formula  symmetry  theory  D(E) averaged from about 0.2 eV below to about 0.2 eV above EF [states/eV per atom]
Ta3Cr5  P4/mmm, tetragonal  r2SCAN  0.589